DFT results

rev-vdW-DF2 gives TaMoS2Te2 (P-6m2) (+1.6% uniaxial strain along [0001]) a cell parameter a of 3.314 Å, a unit-cell edge length c of 13.77 Å, a volumetric mass density of 7.557 g/cm³, an avg. NN distance rNN of 2.630 Å, a minimum first-shell coordination distance d_min of Te of 2.813 Å and a maximum first-shell Te–neighbour separation r_max of 2.813 Å.